Simulation summary

Crystal & Symmetry & System & Theory & Remark & Result \\
\hline
orthorhombic MnNa$_5$O$_4$ & Pmn2$_1$, no. 31 & FM spin arrangement & PW91 & doubtful: it includes the strain energy of another functional's geometry & heat of formation -1.5 eV/atom \\
Ni$_{2}$Mn$_{6}$CN & P4/mmm & - & GGA-PBE & - & ρ$_{calc}$ 6.967 g cm⁻³; mean nearest-neighbour (NN) spacing 2.074 Å; a-axis length 3.836 Å; lattice parameter c 7.661 Å; mean distance between the nickel site and the 12 closest atoms 2.711 Å \\
trigonal Nb$_2$Se$_5$Te$_3$W$_2$ & P3m1, no. 156 & biaxial ε$_∥$ = +1%, (0001) plane & LDA & - & DOS within ~0.4 eV of E$_F$ 0.424 states/eV per atom \\
orthorhombic AsClGa$_2$ & Pmn2$_1$, no. 31 & - & PET-OMat-S (machine-learned potential) & doubtful: it includes the strain energy of another functional's geometry & heat of formation -0.4 eV/atom \\